With WC, we obtain for a (100)-oriented surface of HgAg2SiSe4 (I-42m, tetragonal) (8.8-Å-thick slab) a calculated Eg of 0.30 eV. With HISS, we obtain for Al3B2As5 (Imm2, orthorhombic) a calculated Eg of 1.69 eV. Calculations on ordered AuCuAl0.5In1.5Te4 (C2, monoclinic) with HSE06 yield a calculated Eg of 0.79 eV. Calculations on a (001)-oriented surface of V2Ti3N4 (C2/m, monoclinic) (18.6-Å-thick slab) with HSE06 yield a calculated Eg of 0.00 eV. Calculations on a (110)-oriented surface of Cd2OS (I-42d, tetragonal) (7.7-Å-thick slab) with HSE06 yield a calculated Eg of 2.09 eV. With RS-DDH+SOC, we obtain for ordered ScSbSe1.5S1.5 (Pm, monoclinic) a calculated Eg of 1.21 eV. With HSE06, we obtain for a (001)-oriented surface of V2Al2O7 (C2/c, monoclinic) (9.7-Å-thick slab) a calculated Eg of 2.64 eV. Calculations on a (100)-oriented surface of ordered HfTa0.5Nb0.5Ge (Immm, orthorhombic) (5.7-Å-thick slab) with r2SCAN+SOC yield a calculated Eg of 0.00 eV. With r2SCAN, we obtain for a (10-10)-oriented surface of Sn4AuPd6Cu (P-3m1, trigonal) (7.8-Å-thick slab) a calculated Eg of 0.00 eV. With HSE06, we obtain for a (001)-oriented surface of In2NiCa (Cmcm, orthorhombic) (11.3-Å-thick slab) a calculated Eg of 0.00 eV. With HSE12, we obtain for BiSrO3 (R-3, rhombohedral) a calculated Eg of 1.41 eV. With HSE06, we obtain for scheelite yttrium niobate a calculated Eg of 5.58 eV. In the lab, YNbO4 (C2/c) shows an optical gap of 4.4 eV (luminescence excitation spectrum).